orthorhombic BeF3Fr in Pnma, No. 62 by r2SCAN → electron density of states mass 0.46 m_e, effective density of conduction states at 300 K 7.8e+18 per cm³, distance to the next conduction band 1.09 eV, hole mass 6.4 m_e, hole density of states mass 11 m_e, effective density of valence states at 300 K 9.3e+20 per cm³
monoclinic O6Rb2TeZn2 in C2/m, No. 12 by r2SCAN → electron density of states mass 0.40 m_e, effective density of conduction states at 300 K 6.4e+18 per cm³, distance to the next conduction band 2.66 eV, hole mass 3.4 m_e, hole density of states mass 8.2 m_e, effective density of valence states at 300 K 5.9e+20 per cm³
monoclinic Mg3SSe2 in Cc, No. 9 by r²SCAN+rVV10 → electron density of states mass 0.23 m_e, effective density of conduction states at 300 K 2.8e+18 per cm³, distance to the next conduction band 1.49 eV, hole mass 1.5 m_e, hole density of states mass 3.9 m_e, effective density of valence states at 300 K 1.9e+20 per cm³
hexagonal As2CsCuK4 in P63/mmc, No. 194 by r²SCAN+rVV10 → electron density of states mass 0.26 m_e, effective density of conduction states at 300 K 3.3e+18 per cm³, distance to the next conduction band 0.82 eV, hole mass 7.7 m_e, hole density of states mass 17 m_e, effective density of valence states at 300 K 1.7e+21 per cm³
trigonal O9Sb2Sr3Zn in P-3m1, No. 164 by r2SCAN → electron density of states mass 0.24 m_e, effective density of conduction states at 300 K 3e+18 per cm³, distance to the next conduction band 4.36 eV, hole mass 1.8 m_e, hole density of states mass 6.4 m_e, effective density of valence states at 300 K 4.1e+20 per cm³
CaAlTaO5 in C2/c by r2SCAN → electron density of states mass 1.6 m_e, effective density of conduction states at 300 K 5.2e+19 per cm³, distance to the next conduction band 0.10 eV, hole mass 3.1 m_e, hole density of states mass 5.0 m_e, effective density of valence states at 300 K 2.8e+20 per cm³
CsKEu2Sb2 in P4mm by r²SCAN+rVV10 → electron density of states mass 0.43 m_e, effective density of conduction states at 300 K 7.2e+18 per cm³, distance to the next conduction band of its spin 0.40 eV, distance to the conduction bottom of the other spin 0.54 eV, hole density of states mass 37 m_e, effective density of valence states at 300 K 5.6e+21 per cm³
monoclinic Ag2Cl8NaSn in P2/m, No. 10 by r²SCAN+rVV10 → electron density of states mass 6.1 m_e, effective density of conduction states at 300 K 3.7e+20 per cm³, distance to the next conduction band of its spin 1.60 eV, hole mass 9.8 m_e, hole density of states mass 11 m_e, effective density of valence states at 300 K 9.7e+20 per cm³
C12H12CdCl2N4 in P-1 by r²SCAN+rVV10 → electron density of states mass 3.4 m_e, effective density of conduction states at 300 K 1.6e+20 per cm³, distance to the next conduction band 0.36 eV, hole mass 6.3 m_e, hole density of states mass 8.0 m_e, effective density of valence states at 300 K 5.7e+20 per cm³
cubic GdHO in F-43m, No. 216 by r2SCAN → electron density of states mass 2.4 m_e, effective density of conduction states at 300 K 9.5e+19 per cm³, distance to the next conduction band of its spin 0.00 eV, hole mass 2.8 m_e, hole density of states mass 9.7 m_e, effective density of valence states at 300 K 7.6e+20 per cm³
LiCm(CO3)2 in C2/c by r2SCAN → electron density of states mass 6.8 m_e, effective density of conduction states at 300 K 4.4e+20 per cm³, distance to the next conduction band of its spin 0.00 eV, distance to the conduction bottom of the other spin 1.09 eV, hole mass 3.1 m_e, hole density of states mass 2.2 m_e
orthorhombic HgLaRbSe3 in Cmcm, No. 63 by r²SCAN+rVV10 → electron density of states mass 0.27 m_e, effective density of conduction states at 300 K 3.5e+18 per cm³, distance to the next conduction band 0.90 eV, hole mass 1.6 m_e, hole density of states mass 2.3 m_e, effective density of valence states at 300 K 8.6e+19 per cm³
orthorhombic BiCeLiS4 in Imma, No. 74 by r²SCAN+rVV10 → electron density of states mass 31 m_e, effective density of conduction states at 300 K 4.3e+21 per cm³, distance to the next conduction band 0.00 eV, hole mass 1.3 m_e, hole density of states mass 2.6 m_e, effective density of valence states at 300 K 1e+20 per cm³
Fr2MgFe(CN)6 in Fm-3m by r2SCAN → electron density of states mass 7.4 m_e, effective density of conduction states at 300 K 5e+20 per cm³, distance to the next conduction band 0.00 eV, hole mass 3.5 m_e, hole density of states mass 13 m_e, effective density of valence states at 300 K 1.2e+21 per cm³
ZnV2O6 in Amm2 by r2SCAN → electron density of states mass 2.6 m_e, effective density of conduction states at 300 K 1.1e+20 per cm³, distance to the next conduction band 0.66 eV, hole mass 2.8 m_e, hole density of states mass 5.3 m_e, effective density of valence states at 300 K 3e+20 per cm³
monoclinic Cl5CoMgRb in C2/c, No. 15 by r²SCAN+U+rVV10 → electron density of states mass 25 m_e, effective density of conduction states at 300 K 3.2e+21 per cm³, distance to the next conduction band of its spin 0.00 eV, hole mass 15 m_e, hole density of states mass 11 m_e, effective density of valence states at 300 K 9.5e+20 per cm³